{"formula": "amorphous InGaZnO4", "case": "O atom (bonded to 2 In and 2 Zn at 1.89 to 2.21 Å), defect-free quenched configuration #3", "xc": "r2SCAN with semicore states", "remark": "such values missed their lab check; a learned potential made the glass", "¹⁷O NMR quadrupolar coupling parameter C_Q [MHz]": 2.50}